Compound	System	Functional	Remark	C_Q (e²qQ/h) of ¹⁷O [MHz]
melt-quenched amorphous InGaZnO4 (quench rate 3 K/ps)	O atom (bonded to 1 In, 1 Ga and 1 Zn; 2.03 Å from the defect) at interstitial H (charge +1; as a hydroxyl; nearest metals Zn at 2.4 Å, Zn at 2.5 Å, In at 2.7 Å, Ga at 2.7 Å and Zn at 2.8 Å)	HSE06 on r²SCAN geometries	such values missed their lab check; a learned potential made the glass; includes a lasting rearrangement of the glass	5.46